Calculated properties

Within r2SCAN meta-GGA, a V_O + NH complex near the a-Al₂O₃/a-SiO₂ interface (1.2 Å into the amorphous Al2O3 from interface 1) (remark: one site in one model; the glass itself may hold the carrier; the passivant doesn't stay bonded at the defect; the same calculation in HSE06 missed its lab check) is found to have an ε(+2/0) − E_VBM, a-Al₂O₃ of 0.37 eV.